| Compound | Case | Theory | Remark | Adsorption energy of the intact molecule, negative when bound [eV] |
|---|---|---|---|---|
| bare Cu(111) slab | methoxo(methyl)bis(methylcyclopentadienyl)hafnium adsorbed on a full inhibitor layer of acetic acid (bound by AcOH → C2H3O2* + ½ H2; 6.7 per nm²), less one molecule per cell,, in-plane cell area 1.48 nm² | optB88-vdW//r2SCAN+rVV10 | not checked against measurements; the inhibitors move aside, over an unknown barrier | -0.89 |
| amorphous Al2O3 with 7.2 OH per nm² | bis(cyclopentadienyl)dihydridomolybdenum adsorbed on a full inhibitor layer of bis(dimethylamino)dimethylsilane (bound by SiMe2(NMe2)2 + H* → SiC4H12N* + C2H7N; 1.8 per nm²), less one molecule per cell,, 1.11 nm² cell | rev-vdW-DF2//r2SCAN+rVV10 | not checked against measurements; one patch of a glass that a learned potential made; the slab has a lower form | -1.02 |
| bare Ru(0001) | tricarbonyl(trimethylenemethane)ruthenium adsorbed on a full inhibitor layer of butanal (bound by butanal → C4H7O* + ½ H2; 3.8 per nm²), less one molecule per cell,, 1.57 nm² cell | optB88-vdW//r2SCAN+rVV10 | not checked against measurements | -0.63 |
| methylated amorphous SiO₂ with 2.8 Si-CH₃/nm² and 1.4 OH/nm² (model of SiOCH) | tricarbonyl(2,3-dimethylbutadiene)ruthenium adsorbed on a full inhibitor layer of acetic acid (bound by AcOH + OH* → C2H3O2* + H2O; 0.7 per nm²), in-plane cell area 1.45 nm² | HSE06-D3(BJ)//r2SCAN+rVV10 | not checked against measurements; one patch of a glass that a learned potential made; the slab may have a lower form | -0.68 |
| bare W(110) | tetrakis(dimethylamido)hafnium adsorbed on a full inhibitor layer of butanal (bound by butanal → C4H7O* + ½ H2; 4.0 per nm²), less one molecule per cell,, 1.48 nm² cell | optB88-vdW//r2SCAN+rVV10 | not checked against measurements | -1.30 |
| amorphous Si₃N₄ with surface densities of 4.3 NH₂ and 4.3 NH per nm² | tris(tert-butoxy)(hydroxy)silane adsorbed, in-plane cell area 1.16 nm² | optB88-vdW//r2SCAN+rVV10 | not checked against measurements; crowded by its periodic images; one patch of a glass that a learned potential made; the slab has a lower form | -1.69 |
| clean (001) surface of C54-TiSi₂ | MoO2Cl2 adsorbed on a full inhibitor layer of butanethiol (bound by BuSH → C4H9S* + H*; 5.1 per nm²), less one molecule per cell,, in-plane cell area 1.57 nm² | rev-vdW-DF2//r2SCAN+rVV10 | not checked against measurements; the slab has a lower form | -1.71 |
| Cu₂O(100) model of the Cu native oxide, with 5.6 bridging OH sites per nm² | bis(ethylcyclopentadienyl)ruthenium adsorbed on a full inhibitor layer of acetic acid (bound by AcOH + OH* → C2H3O2* + H2O; 5.6 per nm²), less one molecule per cell,, in-plane cell area 1.43 nm² | HSE06-D3(BJ)//r2SCAN+rVV10 | not checked against measurements | -0.80 |
| TiN(111), with a full layer of F in the places of the next N | (dimethylamino)trimethylsilane adsorbed, 0.93 nm² cell | r2SCAN+rVV10 | not checked against measurements | -0.51 |
| bare Mo(110) | methanesulfonic acid adsorbed, 1.12 nm² cell | RPBE//r2SCAN+rVV10 | not checked against measurements; a lower, reacted state exists | -0.01 |
| a-HfO₂ (6.7 OH/nm²) | MoF6 adsorbed, in-plane cell area 1.19 nm² | ωB97M-V//r2SCAN+rVV10 | not checked against measurements; includes a rearrangement of the surface; one patch of a glass that a learned potential made | -2.67 |
| amorphous TiO2 with 4.1 OH per nm² | tetrakis(dimethylamido)hafnium adsorbed on a full inhibitor layer of acetylacetone (enol) (bound by Hacac + OH* → C5H7O2* + H2O; 2.0 per nm²), less one molecule per cell,, 1.46 nm² cell | r2SCAN+rVV10 | not checked against measurements; one patch of a glass that a learned potential made | -1.77 |